First-principles data

1. amorphous In-Ga oxide (In:Ga = 1:2), Ga atom (bonded to 5 O; to 4 O without the defect; 3.58 Å from the defect) at an O vacancy (charge 0; the missing O was bonded to 3 Ga; nearest metals Ga at 1.6 Å, Ga at 2.0 Å, Ga at 2.1 Å, In at 3.3 Å and Ga at 3.4 Å): LAK on r2SCAN geometries (remark: such values missed their lab check; a learned potential made the glass; includes a lasting rearrangement of the glass) C_Q(⁷¹Ga) -15.5 MHz
2. InSb (F-43m) at a substitutional Y doping level of 4.5×10²⁰ cm⁻³ (In-site dopant fraction x = 3.12%), periodic impurity array (q = 0), undoped r2SCAN+rVV10 latt. params., w/o SOC: TASK on r2SCAN geometries (remark: not checked against measurements) mean height above the valence-band top of the Y d level resonant with the conduction band 2.10 eV, onset of the Y d band within the conduction band, measured from the valence band top 1.91 eV, E_top − E_VBM for the Y d level in the conduction band 2.27 eV, Y d-level occupancy (level in the CB) 0.0 %, Y character of the Y d level in the conduction band 33 %
3. aqueous half-reaction [As(C2O4)(OH)4]⁻ + 2 e⁻ ⇌ [AsO2(C2O4)]³⁻ + 2 H2O, ligand, in any protonation state: oxalate: ωB97M-V/SMD//B3LYP-D4 with no outer waters and a literature proton hydration energy (remark: this method missed its lab check; the method's mean absolute error on like measurements is 0.49 V) standard reduction potential vs. SHE -0.36 V
4. Si–N bond cleavage by H₃PO₄ together with H₃O⁺ in the silicon nitride cluster model Si(OH)₂F-NHSiH₃ in aqueous solution, 3 additional explicit water molecules, 1 M preassociated etchant, associative pathway: r2SCAN-D4/SMD//B3LYP-D4 (remark: this method missed its lab check; the change with temperature is unreliable; ωB97M-V's Si-N barriers are far below those from measured etch rates) log₁₀(k_TST/s⁻¹) per bond (80 °C, [preassociated etchant] = 1 M) 6.9, log₁₀(k_TST/s⁻¹) per bond (160 °C, [preassociated etchant] = 1 M) 6.1
5. aqueous conversion of [Fe(C2H3O2)3(H2O)3] (octahedral, sextet, ligand bound by 3 carboxyl O) to [Fe(C2H3O2)3(H2O)2] (pentagonal bipyramidal, sextet, ligand bound by 5 carboxyl O), balanced by liquid water; ligand, in any protonation state: acetate: LC-ωPBE-D3(BJ)/SMD//B3LYP-D4 with no outer waters (remark: not checked against measurements) ΔG° at 25 °C 11.7 kJ mol⁻¹
6. gaseous Zr(GeH3)(NMe2)3, name: tris(dimethylamido)(germyl)zirconium: ωB97X-D3(BJ) Zr–Ge separation 2.752 Å, center–ligand internuclear distance R(Zr–N) 2.019 Å, Ge–Zr–N angle 105 °, N–Zr–N interatomic angle 114 °
7. non-crystalline In-Zn oxide of metal composition In:Zn = 5:1, O atom (bonded to 3 In; to 4 In without the defect; 3.41 Å from the defect) at interstitial H (charge -1; as H on metal; nearest metals In at 1.7 Å, In at 2.5 Å, In at 3.1 Å, In at 3.3 Å and In at 3.4 Å): HSE06 on r2SCAN geometries (remark: such values missed their lab check; a learned potential made the glass; usually not the lowest form at this charge; includes a lasting rearrangement of the glass) C_Q(¹⁷O) 4.03 MHz
8. pre-reaction complex of the gas-phase ligand exchange WOF₄ + SiH₂Cl₂ → WH(O)F₃ + SiHCl₂F, in the singlet electronic state: ωB97M-V//ωB97X-D3(BJ) (remark: not checked against measurements) enthalpy at 298 K with respect to the infinitely separated reactants -29.1 kJ mol⁻¹
9. H/Si(110) (1 ML, one H on each top Si), C atom (in C5H3F6O2; bonded to H and 2 C) of reacted hexafluoroacetylacetone (enol) (turned into C5H3F6O2 (with H from the slab, on Si)), surface coverage 0.80 nm⁻²: HSE06 ΔSCF on r2SCAN+rVV10 geometries (remark: its lab check passed, but had no case like this; other products may be lower) C 1s binding energy (referenced to the vacuum level of the adsorbate-free surface, calibrated to one measured line) 289.68 eV
10. β-gallium oxide (C2/m, no. 12), Zr_Ga-Zn_Ga associate, charge +1, spin 1/2, on the Ga site with 4 O at a mean 1.84 Å and the Ga site with 6 O at a mean 2.00 Å, about C1 symmetry, nucleus: Zn with 4 O at 1.90 to 1.98 Å, part of the defect, 1.98 Å from the atom with the most spin: HSE06 (remark: the isotropic part lacks core polarization) ⁶⁷Zn principal hyperfine coupling constant (smallest in magnitude) -9.58 MHz, intermediate-magnitude principal value of the ⁶⁷Zn hyperfine tensor -9.88 MHz, largest-magnitude principal value of the ⁶⁷Zn hyperfine tensor -13.2 MHz
11. SiO₂/4H-SiC structure (polar faces) after nitridation, Si atom (bonded to 4 O at 1.61 to 1.75 Å; 2.5 Å from the defect's centre; 4.6 Å into the amorphous SiO2 from the interface at the Si face (0001) of 4H-SiC) at an O vacancy (charge +1; spin moment 1 μB; 5.4 Å into the amorphous SiO2 from the interface at the C face (000-1) of 4H-SiC) in a stack: PBEsol ΔSCF on HSE06 geometries (remark: atoms' shifts narrowly missed their lab check; one small model of the interface; the carrier is trapped on other atoms nearby; the frozen core made Si's shifts 12% too large in test molecules) final-state contribution to the Si 2p core-level shift relative to the same atom without the defect -0.17 eV
12. unmodified rhodium (111), ordered monolayer of the phosphonic acid C6H6F9O3P (R-PO(OH)2 → RPO3H* + ½ H2, R = 1H,1H,2H,2H-perfluorohexyl), molecules packed at 3.22 per nm², 2 to a cell: rev-vdW-DF2 count of tail torsion angles in the gauche state 0 per cell, average number of molecule–surface bonds 2.5 per molecule, bond length ⟨r(O_mol–Rh_surf)⟩ 2.20 Å